Task: estimate the DFT-PBEsol result for BaGa2As2 (R-3m, rhombohedral).
Answer: heat of formation -0.6 eV per atom

Task: estimate the r2SCAN+rVV10 result for SrZnW2O8 (I-4, tetragonal).
Answer: heat of formation -2.4 eV per atom

Q: What does mBEEF give for Ge2O3 (R-3, rhombohedral) (remark: doubtful: it includes the strain energy of another functional's geometry)?
A: The heat of formation is -1.6 eV per atom.

Task: estimate the DFT-HSE06 result for LuNi4Ga (F-43m, cubic).
Answer: heat of formation -0.4 eV per atom

Q: What does DFT (LDA) give for FeCu2Sn4 (I4/mmm) (remark: doubtful: it includes the strain energy of another functional's geometry)?
A: The heat of formation is 0.3 eV per atom.

Q: What does OFR2 give for Sc2PtGa3 (P3m1, trigonal)?
A: The heat of formation is -0.8 eV per atom.

Q: What does SevenNet-l3i5 (machine-learned potential) give for Al5BiAs2Se3 (Pmm2, orthorhombic)?
A: The heat of formation is -0.5 eV per atom.

Task: estimate the DFT-PBEsol result for Au3Ni2In (P-6m2, hexagonal).
Answer: heat of formation 0.1 eV per atom

Q: What does DFT-HSE06 give for AuIrTe2 (R-3m, rhombohedral) (remark: doubtful: two programs disagree under PBEsol)?
A: The heat of formation is -0.3 eV per atom.

Task: estimate the rMS-RPBEl result for BaSrCu4 (P6/mmm, hexagonal) (remark: doubtful: it includes the strain energy of another functional's geometry).
Answer: heat of formation 0.0 eV per atom

Task: estimate the DFT-HSE06 result for Co5Al4Pb (P4/mmm, tetragonal).
Answer: heat of formation -0.1 eV per atom

Task: estimate the LAK result for Ga2AlInN2As2 (Pm, monoclinic) (remark: doubtful: it includes the strain energy of another functional's geometry).
Answer: heat of formation -0.4 eV per atom

Task: estimate the DFT-PBEsol result for LuAuO2 (R-3m, rhombohedral).
Answer: heat of formation -2.2 eV per atom

Task: estimate the DFT-r2SCAN result for HfSn2GeO8 (Cmmm, orthorhombic).
Answer: heat of formation -2.3 eV per atom

Q: What does DFT-PBEsol give for LuNbSe4 (C2/c, monoclinic)?
A: The heat of formation is -1.0 eV per atom.

Q: What does AM05 give for Ba3MgO4 (P63/mmc, hexagonal)?
A: The heat of formation is -2.4 eV per atom.

Task: estimate the optB88-vdW result for Ni2AuIn (P4/mmm, tetragonal).
Answer: heat of formation -0.1 eV per atom

Q: What does r2SCAN+D3(BJ) give for SbAsSe3 (C2/m, monoclinic)?
A: The heat of formation is -0.2 eV per atom.

Q: What does DFT-HSE06 give for Zr2AgAl3 (R-3m, rhombohedral)?
A: The heat of formation is -0.5 eV per atom.

Q: What does RPA@r2SCAN give for Ta2WCN2 (Amm2, orthorhombic)?
A: The heat of formation is -0.9 eV per atom.

Q: What does PET-MAD-S 1.6 (machine-learned potential) give for Y2Ga2Al3As7 (R3m, rhombohedral)?
A: The heat of formation is -0.7 eV per atom.

Task: estimate the PBEsol+SOC result for Pb2Sn2Se2TeS (Pmm2, orthorhombic) (remark: doubtful: it includes the strain energy of another functional's geometry).
Answer: heat of formation -0.4 eV per atom

Task: estimate the MACE-MPA-0 (machine-learned potential) result for LuGa3Al2P6 (P3m1, trigonal).
Answer: heat of formation -0.5 eV per atom

Task: estimate the DFT-HSE06 result for IrPdIn (C2/m, monoclinic).
Answer: heat of formation -0.2 eV per atom

Q: What does DFT (LDA) give for Ba4N3F (Pm-3m, cubic)?
A: The heat of formation is -1.1 eV per atom.

Q: What does DFT (LDA) give for Y3Sc2InN6 (P2/m, monoclinic) (remark: doubtful: it includes the strain energy of another functional's geometry)?
A: The heat of formation is -1.8 eV per atom.

Q: What does PET-OMAD-S (machine-learned potential) give for Cu2CdGeS2Se2 (C2, monoclinic)?
A: The heat of formation is -0.4 eV per atom.

Q: What does PET-OMat-S (machine-learned potential) give for Cs2PbClI2Br3 (Fmm2, orthorhombic)?
A: The heat of formation is -1.2 eV per atom.

Q: What does DFT-r2SCAN give for CsNaK2I4 (P2/m, monoclinic)?
A: The heat of formation is -1.7 eV per atom.

Q: What does RPA@r2SCAN give for HInS2 (R3m, rhombohedral)?
A: The heat of formation is -0.5 eV per atom.

Q: What does DFT-PBEsol give for Pb5S2Se3 (R-3m)?
A: The heat of formation is -0.5 eV per atom.

Q: What does DFT-r2SCAN give for Mg2CdCuS4 (R3m, rhombohedral)?
A: The heat of formation is -1.0 eV per atom.